Simulation summary

tetragonal LaRhSi3 (#107) / LAK / density of states within about 0.4 eV of the Fermi level: 0.311 states/eV per atom
tetragonal CHfN2Zr2 (#139) / MS0 (remark: doubtful: it includes the strain energy of another functional's geometry) / formation energy: -1.56 eV/atom